- orthorhombic ScInN₂ (Amm2, #38): PET-OMat-S (machine-learned potential) bulk modulus 178 GPa